Formula, Space group, Case, Functional, Result
WB, -, "(100) film, about 10 Å thick, with Fe for the outermost W", DFT (PBEsol), nearest-neighbor distance averaged over all atoms 2.025 Å; thickness d from the bottommost to the topmost atom 7.749 Å; nearest-neighbor distance between a substituted site and the rest of the film 2.059 Å
Ca2BN2Cl, "Pnma, orthorhombic", "(001) surface, slab thickness = 9.0 Å", DFT (r2SCAN), nearest-neighbor distance averaged over all atoms 1.842 Å; height difference between the highest and lowest nuclei in the film 7.798 Å; shortest interatomic distance 1.312 Å
TiTa, "P4/nmm, tetragonal", "(100) surface, slab thickness = 11.4 Å", DFT (r2SCAN), nearest-neighbor distance averaged over all atoms 2.774 Å; height difference between the highest and lowest nuclei in the film 9.690 Å; shortest interatomic distance 2.721 Å
ZnAl, "P4/nmm, tetragonal", "(100) surface, slab thickness = 9.8 Å", DFT (r2SCAN), nearest-neighbor distance averaged over all atoms 2.681 Å; height difference between the highest and lowest nuclei in the film 8.381 Å; shortest interatomic distance 2.622 Å